Computed values

Task: estimate the PBE result for WCu5 [P6322] (remark: doubtful: the average over energy may be far from the value at the Fermi level itself, and can even change the other way).
Answer: density of states N(E) averaged over approximately EF ± 0.4 eV 0.679 states/eV per atom

Task: estimate the PBE result for HfGe4SiN8 [C2/m] (-0.75% uniaxial strain along [001]).
Answer: electron effective mass 0.22 m0